compound, symmetry, system, method, electron affinity [eV]
orthorhombic AlAsO4(100), Cmmm, 6.0 Å slab, vdW-DF-cx, 7.96
monoclinic Br4HgTl2(001), C2/m, 7.7 Å slab, HSEsol, 3.00
rhombohedral Ca2I6Mn, R-3, "sheet, 1-layer-thick film", rVV10, 4.20
rhombohedral KN3(10-10), R-3m, 10.7 Å slab, hybrid DFT (HSE06), 1.74